Within LAK on r²SCAN geometries, an O atom (neighbours Zn at 1.92 Å (which has 4 O), In at 2.16 Å (5 O), In at 2.38 Å (4 O), In at 2.41 Å (6 O); 2.63 Å from the defect) at an O vacancy holding one H (charge 0; as H on metal; the missing O was bonded to 2 In and 2 Zn; nearest metals In at 2.1 Å, Zn at 2.4 Å, In at 2.4 Å, Zn at 2.6 Å and Ga at 4.1 Å) in low-density a-InGaZnO4 (ρ = 5.24 g/cm³) (remark: a learned potential made the glass; this form is never the stable one in HSE06) is found to have a local s spin magnetization inside the PAW sphere of 0.006 electrons and a p contribution to the atom's net spin in its projector augmented-wave (PAW) sphere of 0.060 electrons.